Calculated properties

zinc-blende Si0.5Ge0.5 [F-43m, no. 216], Ag_Si defect, an ordered alloy, charge 0, spin 1/2, about Cs symmetry, nucleus: Si with 4 Ge at 2.40 to 2.42 Å, 2.4 Å from the atom with the most spin, mean of 2 alike by HSE06 (remark: not the lowest state that a search found; not HSE06's ground state; may be spin-contaminated; sensitive to the k-mesh) => Voronoi atomic spin population ρ -0.008 electrons, integrated s spin density inside the atomic PAW sphere -0.002 electrons, atomic p spin population ρp (PAW sphere) -0.007 electrons, d-projected spin magnetization within the atom's PAW sphere 0.002 electrons
SiH2I2 adsorbed on Co/Si-terminated CoSi(100) precovered with 3.2 Me-amd per nm², 1.56 nm² cell, Me-amd: N,N'-dimethylacetamidinate by RPBE//rev-vdW-DF2 (remark: the same calculation in rev-vdW-DF2 missed its lab check on clean surfaces; it may split as it lands; an adsorbate has partly split; an adsorbed state may be short-lived; the layer has a lower arrangement that the search missed; the clean surface's cell may differ in width; it binds differently on the clean surface) => ΔE_ads relative to the clean surface (positive = weaker adsorption) 1.54 eV
4H-silicon carbide, N_C-S_C associate, 4H polytype, charge 0, spin 1/2, on the hexagonal site of C and the quasi-cubic site of C, about Cs symmetry, nucleus: S with 4 Si at 2.15 to 2.46 Å, part of the defect, 2.33 Å from the atom with the most spin by r2SCAN on HSE06 geometries (remark: probably depends on the cell's size) => ³³S quadrupolar coupling constant CQ 7.40 MHz, Voronoi atomic spin population ρ 0.020 electrons
unsupported 8-cation-layer (101) slab cleaved from ferroelectric o-Hf0.5Zr0.5O2 (Pca21), polar axis c, Hf and Zr in alternate planes, with 3 HCl taken up on each face per 37 Å² cell by r2SCAN+rVV10 (remark: not checked against measurements; includes the effect of the field from its faces' net charge; the bare film is only metastable; it may have no barrier to the lower form; only metastable) => adsorption energy per HCl relative to the bare film (negative if favorable) -1.623 eV
ZnO:H (P6_3mc, N_H = 5.9×10²⁰ cm⁻³, substitutional on 1.39% of the O sublattice), periodic array of neutral dopants, at the undoped r2SCAN lattice, no spin-orbit coupling by LAK on r2SCAN geometries (remark: not checked against measurements) => εF − εc for the undoped host with a jellium background at matched electron concentration 0.836 eV
ZB gallium arsenide, S_As-Si_Ga associate, charge 0, atom: Ga with 1 S at 2.35 Å and 3 As at 2.43 to 2.45 Å, 2.3 Å from the defect by HSE06 ΔSCF on r2SCAN geometries (remark: such values missed their lab check, which had only other elements; one k-point can split like atoms by about 0.3 eV) => ΔEB(Ga 2p) relative to the perfect crystal 0.23 eV
dinickel silicide (Ni2Si) [Pnma, no. 62], Co2Si-type structure, axes b < a < c, in shear on (101) along [010], other stresses relaxed by RPBE => true (Cauchy) shear stress when sheared by 18.8% 8.24 GPa, true (Cauchy) shear stress when sheared by 21% 8.06 GPa, true (Cauchy) shear stress when sheared by 24.5% 5.91 GPa
bare (010) facet of the β polymorph of Ga2O3, ordered monolayer of the sulfonic acid C4H10O3S (R-SO3H → RSO3* + H*, R = butyl, H* on a surface anion), 1.46 molecules per nm², 1 per cell by r2SCAN+rVV10 on rev-vdW-DF2 geometries (remark: not checked against measurements; the uncoated surface has a lower, rebuilt form) => per-molecule reaction energy ΔEr (from the uncoated surface and gaseous reactant, ΔEr < 0 favorable) -4.12 eV
boron arsenide (BAs) [F-43m, no. 216], Li_i at the 90° As-core Shockley partial, Burgers vector 1/6⟨112⟩, line along ⟨110⟩, glide plane (111), core structure: glide set, with the double-period reconstruction, one defect per 13.5 Å of line by HSE06 on r2SCAN geometries (remark: the same calculation in r2SCAN missed its lab check in Si; includes the potential of a charged line, which depends on the cell; an electronic state is unsure) => dislocation binding energy for a Fermi level 0.13 eV above the valence band maximum, positive if attractive -0.10 eV, dislocation binding energy for a Fermi level 0.89 eV above the valence band maximum, positive if attractive 1.15 eV
the aqueous conversion of [MoO(C5H7O2)(OH)2(H2O)] (distorted octahedral, doublet, ligand bound by 2 carbonyl O) to [MoO(C5H7O2)(OH)2] (square pyramidal, doublet, ligand bound by 2 carbonyl O), balanced by liquid water; ligand, in any protonation state: acetylacetonate by PBE0-D3(BJ)/SMD//B3LYP-D4 with no outer waters (remark: not checked against measurements) => change in standard Gibbs free energy at 25 °C -9.7 kJ/mol
Si dangling bond (backed by two N and one O) with added O near the interface of Si4O5N2 on Si(001), 4.1 Å into the amorphous Si4O5N2 from interface 1 by HSE06 (remark: one site in one model; the passivant also bonds to other atoms; its rebonding leaves an atom further out short of a bond; this method missed its lab check) => isotropic HFCC (29Si) of the atom with the largest spin population, charge state 0 -364.5 MHz
amorphous In-Zn oxide (In:Zn = 1:2), O atom (bonded to 2 In and 2 Zn at 1.90 to 2.31 Å), defect-free, quenched sample 6 by HSE06 on r2SCAN geometries (remark: such values missed their lab check; a learned potential made the glass) => ¹⁷O quadrupole coupling constant (C_Q) -2.20 MHz
wurtzite Zn0.67Mg0.33O with indium substituted on 4.17% of cation sites and a compensating cation-vacancy concentration of 2.08% of cation sites, stress-free, one quasi-random Zn29Mg16In2O48 cell by r2SCAN+rVV10 => effective coordination number around Zn 4.0, average bond length of Zn 1.970 angstrom, effective coordination number around Mg 4.0, average bond length of Mg 1.967 angstrom, effective coordination number around In 4.1, average bond length of In 2.083 angstrom
amorphous In-Zn-O with In:Zn = 1:3, O atom (bonded to 1 In and 3 Zn; 2.02 Å from the defect) at an O vacancy (charge +2; the missing O was bonded to 2 In and 2 Zn; nearest metals Zn at 2.3 Å, Zn at 2.4 Å, In at 2.5 Å, In at 2.6 Å and Zn at 2.9 Å) by HSE06 on r2SCAN geometries (remark: such values missed their lab check; a learned potential made the glass) => ¹⁷O quadrupole coupling constant (C_Q) 1.96 MHz
adsorbate-free monoclinic ZrO2(-111) surface, ordered monolayer of the thiol C11H24OS (R-SH → RS* + H*, R = 11-hydroxyundecyl, H* on a surface anion), 4.51 molecules per nm², 2 per cell by rev-vdW-DF2 (remark: this kind of calculation missed its lab check; such tilts were far too large; protons moved, so the layer isn't quite the equation's product) => average chain tilt angle with respect to the surface normal 41.5 degrees
amorphous Ga-Zn-O with Ga:Zn = 5:1, Ga atom (bonded to 4 O; 2.97 Å from the defect) at interstitial H (charge -1; as H on metal; nearest metals Ga at 1.5 Å, Ga at 2.4 Å, Ga at 2.6 Å, Ga at 3.0 Å and Ga at 3.1 Å) by HSE06 on r2SCAN geometries (remark: such values missed their lab check; a learned potential made the glass; usually not the lowest form at this charge) => gallium-71 quadrupolar coupling C_Q 11.3 MHz
adsorbed Ni(CH2CHCH) on NiAl(110) (mixed Al/Ni termination, Al(CH3) precoverage 6.4 nm⁻²), 0.94 nm² cell by r2SCAN+rVV10//rev-vdW-DF2 (remark: the same calculation in rev-vdW-DF2 missed its lab check on clean surfaces; the layer rearranges into a higher form than its reference, and a lower one may exist; an adsorbed state may be short-lived; it binds differently on the clean surface) => ΔE_ads relative to the clean surface (positive = weaker adsorption) 0.34 eV
bare monoclinic HfO2(-111), Ti atom (in C9H21O3Ti; bonded to 3 O, and to 2 O of the surface) of the adsorbed product of the step Ti(OiPr)4 → Ti(OiPr)3* + OiPr*, coverage 0.76 per nm² by r2SCAN on r2SCAN+rVV10 geometries (remark: the product may have lower forms) => initial-state Bader charge of Ti (no core hole) 2.25 e
thermal ALD of TiSi2 on the Si-terminated (021) surface of C49-phase TiSi2 (axes a < c < b), Ti(CH3)Cl3 then SiH4 then H2, doses: 10 Pa for 2 s then 100 Pa for 10 s then 100 Pa for 10 s, with 5 s purges by a mean-field microkinetic model on optB88-vdW//rev-vdW-DF2 (worse than guessing on published processes) (remark: this model missed its lab check; the model has no sink for the precursor's carbon, so any that stays limits growth; no growth of TiSi2, with solid SiC favoured; that may be false, as this functional puts deposition too far uphill) => net growth per cycle (GPC) of Si at 400 °C 0.0094 atoms/nm², net growth per cycle (GPC) of Ti at 400 °C 0.00 atoms/nm²
bixbyite In2O3 [Ia-3], N on O's site, net spin 0 μB at charge +5 and 1 μB at charge +4 by HISS (remark: it has rearranged away from the named sites; an unsure charge correction; the same atoms are lower as another defect; the host also self-traps holes; such barriers missed their lab check, and real ones can be far lower) => classical hole trapping barrier from configuration-coordinate potential energy curves, defect charge +4 before capture 0.17 eV, activation barrier for capture of a hole at charge +4, Marcus model 0.16 eV
a-In–Ga–Zn–O with cation ratio In:Ga:Zn = 1:4:1, O atom (bonded to 2 Ga and 1 Zn; 3.58 Å from the defect) at an O vacancy holding two H (charge 0; as two H on metals; the missing O was bonded to 3 Ga and 1 Zn; nearest metals Ga at 1.7 Å, Ga at 2.0 Å, Ga at 2.4 Å, Zn at 2.7 Å and Ga at 3.5 Å) by LAK on r2SCAN geometries (remark: such values missed their lab check; a learned potential made the glass) => ¹⁷O quadrupole coupling constant (C_Q) -4.20 MHz
clean Si(001)-2×1 with +1.5% in-plane biaxial strain, reaction Sb (adatom) + Si (top layer) → Sb (top layer) + Si (adatom) (an adatom's exchange into the top layer), 2.44 nm² cell by r2SCAN+rVV10 (remark: a bare dimer is flat rather than buckled in some state; on this stretched face a flat dimer may be lower) => ΔZPE of reaction -0.01 eV
the reaction CH3OH* → CH3* + OH* on Ru(10-15) precovered with 1.8 PhEt per nm², 1.69 nm² cell, PhEt: ethylbenzene by RPBE//rev-vdW-DF2 (remark: not checked against measurements) => reaction energy with each species adsorbed separately -1.18 eV
conversion of the ring species cyclo[CH(SiH2)CHCHCHCH]* to cyclo[CH(SiH)CHCHCHCH]* with release of H* onto Si/Ti-terminated Ti5Si3(0001) by RPBE//rev-vdW-DF2 (remark: not checked against measurements; the program warned about an electronic state) => reaction energy with each species adsorbed separately -0.22 eV